DFT results

- gaseous La(OH)2, name: dihydroxolanthanum: ωB97X-D3(BJ) La(center)–O(ligand) distance 2.148 Å, angle subtended at La by two O atoms 115 °